First-principles data

Formula	Symmetry	Method	Result
SrMgTe2	R-3m	DFT (r2SCAN)	hole effective mass (harmonic mean over directions) 0.345 mₑ
GaSnZn	Fmmm	BEEF-vdW	mean atomic volume 22 A^3/atom